cubic Laves phase Pt2La, Au_Pt defect, 1 in every 16 substituted by vdW-DF3-opt2 -> density of states within about 0.4 eV of the Fermi level 0.534 states/eV per atom
GaCoSc2 [P4/mmm], Rh_Co defect, 1 in every 8 substituted by r2SCAN -> density of states within about 0.4 eV of the Fermi level 0.435 states/eV per atom, spin polarisation near the Fermi level 22.75 %, net spin moment of the cell 6.213 μB, largest spin moment on one atom 1.500 μB
Co4IrTi [F-43m], Cu_Co defect, 1 in every 16 substituted by AM05 -> density of states within about 0.4 eV of the Fermi level 1.270 states/eV per atom, spin polarisation near the Fermi level -52.80 %, net spin moment of the cell 21.93 μB, largest spin moment on one atom 1.496 μB
Zr2S3 [P-31c], neutral V_S defect, 40-atom simulation cell by PBEsol -> density of states within about 0.4 eV of the Fermi level 0.464 states/eV per atom
Sc4CS3 [Cmmm] by PBEsol -> density of states within about 0.4 eV of the Fermi level 0.317 states/eV per atom, shear modulus (Hill average) 82.84 GPa, Young's modulus (Hill average) 201.5 GPa, highest zone-centre vibration of the computed cell 470.5 cm⁻¹, Poisson's ratio (Hill average) 0.216, longitudinal speed of sound in a polycrystal 7.815 km/s
Zn3Hf3N [Fd-3m] by r²SCAN+SOC -> density of states within about 0.4 eV of the Fermi level 0.554 states/eV per atom
Sb3Se2 [R-3m], neutral V_Sb defect (3-fold site), 35-atom simulation cell by v2-sregTM -> density of states within about 0.4 eV of the Fermi level 0.417 states/eV per atom
AlPt3Ca2Ge4 [P-4m2], neutral H_i defect, 30-atom simulation cell by r2SCAN -> density of states within about 0.4 eV of the Fermi level 0.344 states/eV per atom
La6SnP2Se3 [P-1] by AM05 -> density of states within about 0.4 eV of the Fermi level 0.384 states/eV per atom
rock-salt ScS [Fm-3m], In substituting for Sc, 1 in 27 by r²SCAN+D3(BJ)-ATM -> density of states within about 0.4 eV of the Fermi level 0.476 states/eV per atom
GaV5B2 [I4/mcm], neutral v_V defect (14-fold site), 32-atom simulation cell by HSE06 -> density of states within about 0.4 eV of the Fermi level 0.348 states/eV per atom
Rh2W3MoTi6 [I4mm] by r2SCAN -> density of states within about 0.4 eV of the Fermi level 0.948 states/eV per atom, energy of mixing from Ti3Mo2Rh and Ti3W2Rh in the P4/mmm structure -0.186 meV/atom
Sn4Ir3RhCa2 [C222], As_Sn defect (site 2 of 3), 1 in every 12 substituted by PBEsol -> density of states within about 0.4 eV of the Fermi level 0.490 states/eV per atom
NbTe5 [Cmcm] by r²SCAN+D3(BJ) -> density of states within about 0.4 eV of the Fermi level 0.431 states/eV per atom
Sn6Au3Ni2Pd [P-3m1] by HSE06 -> density of states within about 0.4 eV of the Fermi level 0.333 states/eV per atom
Al5Co2Ti [I4/mmm], neutral C_i defect, 32-atom simulation cell by LDA -> density of states within about 0.4 eV of the Fermi level 0.454 states/eV per atom